First-principles data

* O adatom on Ir(111) precovered with 5.8 CO per nm², slab cell with a surface area of 1.03 nm²: optB88-vdW//rev-vdW-DF2 (remark: the same calculation in rev-vdW-DF2 missed its lab check on clean surfaces) formation energy ΔEf with respect to gaseous H₂O and H₂ 0.45 eV, adsorption energy difference from the bare surface (positive if weaker) 0.05 eV
* bare CoSi2(111), ending in a Si-Co-Si trilayer, F atom (bonded to Si of the surface) of reacted CF3 (split into CF2 (on Co and Si) and F (on Si)), coverage 0.91 per nm²: PBEsol ΔSCF on r2SCAN+rVV10 geometries (remark: not checked against measurements; other products may be lower) ΔBE(F 1s) vs. F bonded to H in HF(g) (adsorbate-free surface work function Φ added) -4.49 eV
* gas-phase cleavage of the parent ion C₅F₁₀O⁺ into the fragment ion (CF₃)₂CFC(O)CF₂⁺ and atomic F, parent molecule: perfluoro(3-methyl-2-butanone): ωB97M-V//ωB97X-D3(BJ) (remark: not checked against measurements) ΔE_diss(0 K) 2.89 eV
* gaseous SF4, name: sulfur tetrafluoride: binary-encounter-Bethe (BEB) theory on Hartree-Fock orbitals with an ωB97M-V threshold (remark: not checked against measurements) electron-impact ionisation rate coefficient for Maxwellian electrons at kT = 2 eV 1.6e-17 m³/s, electron-impact ionisation rate coefficient for Maxwellian electrons at kT = 3 eV 2.2e-16 m³/s, electron-impact ionisation rate coefficient for Maxwellian electrons at kT = 5 eV 2.5e-15 m³/s, electron-impact ionisation rate coefficient for Maxwellian electrons at kT = 10 eV 2.2e-14 m³/s
* wurtzite Al₀.₆₇Sc₀.₃₃N(0001) film sandwiched between Ti-terminated TiN(111) electrodes under short-circuit conditions, 8 cation planes thick, ordered alloy with zigzag chains of the rarer cation, rock-salt TiN strained to fit the film, abrupt single-domain model, with 1/3 N removed for each outermost cation at its top interface, polarized away from the top interface: r2SCAN+rVV10 (remark: not checked against measurements; the electrode is strained by up to 5.6%) zero-field out-of-plane polarisation of the structure at the film centre, referenced to the layered hexagonal structure 113.3 μC/cm2, mid-film electric displacement 117.3 μC/cm2, out-of-plane strain at the film centre with respect to bulk constrained to the same in-plane lattice 0.9 %
* an isolated pair of neutral N and In atoms, lowest electronic state found, relative to the separate atoms: scalar-relativistic MP2 (remark: not checked against measurements) potential energy of interaction with the atoms 1 Å apart 51.87 eV, potential energy of interaction with the atoms 1.1 Å apart 31.99 eV, potential energy of interaction with the atoms 1.2 Å apart 19.24 eV, potential energy of interaction with the atoms 1.3 Å apart 11.04 eV, potential energy of interaction with the atoms 1.4 Å apart 5.869 eV, potential energy of interaction with the atoms 1.5 Å apart 2.769 eV
* polar orthorhombic (Pca21) Hf₀.₅Zr₀.₅O₂ with Be on 3.12% of the cation sites and compensating vacancies on 1.56% of the O sites, (001) film, -2% epitaxial strain, one Zr₁₆Hf₁₅BeO₆₃ SQS supercell: HSE06 on r2SCAN+rVV10 geometries (remark: not checked against measurements) calculated band gap (counting any defect levels) 5.5 eV
* rutile-type TiO₂ with 1 Hf substituted for Ti per 8 formula units, (001) film biaxially strained by 0%, space group C2/m, indexed on the ideal rutile cell with a ≤ b: DFT (LDA) (remark: the same calculation in r2SCAN+rVV10 missed its lab check; r2SCAN+rVV10 missed a lab check of how strain shifts anatase's soft mode; undoped rutile TiO2 comes out much too soft) ω_soft (E ∥ a) 50 cm-1, soft-mode frequency along the b axis 50 cm-1, soft phonon frequency for polarization along c 84 cm-1, proportion of the ionic dielectric response along a arising from the soft phonon 0.33, soft-mode fraction of the ionic dielectric constant along b 0.33, relative contribution of the soft mode to the lattice dielectric constant along c 0.46
* polar orthorhombic (Pca21) Hf0.5Zr0.5O2 with Ge on 6.25% of the cation sites, (111) film at +1% biaxial strain, one quasi-random Hf15Zr15Ge2O64 cell: r2SCAN+rVV10 Ge effective coordination number 5.6, mean bond length around Ge 1.923 angstrom, Hf effective coordination number 6.4, mean bond length around Hf 2.120 angstrom, Zr effective coordination number 6.5, mean bond length around Zr 2.141 angstrom
* free-standing monolayer 1H-MoS₂ with one Re_Mo substitutional defect and one adsorbed Ti atom, initial adsorption site, periodic layer of 81 atoms per supercell: HSE06+rVV10 on r2SCAN+rVV10 geometries HOMO energy relative to the vacuum level on the atom's side -4.94 eV, ε_LUMO relative to E_vac on the atom's side -4.01 eV
* GaAs (F-43m) with Sn on 6.25% of the Ga sites (1.4×10²¹ cm⁻³), periodic array of neutral dopants, at the undoped r2SCAN lattice: DFT-r2SCAN (remark: rough, as the carriers share unlike valleys) mean normal strain (εxx + εyy + εzz)/3 on freeing the cell 0.853 %, doping-induced linear strain coefficient β (ε = βN) 6.21 Å3
* one lithium atom on an unsupported 1H-WSe₂ monolayer with a pair of selenium vacancies stacked directly above one another in the two faces: r2SCAN+rVV10 (remark: this method missed its lab check) binding energy at the global-minimum site with respect to the free atom, positive if bound 2.22 eV, energy change on moving one Li atom from the bulk to its most stable site -0.60 eV, energy at the most stable site relative to an adatom on the pristine sheet -1.02 eV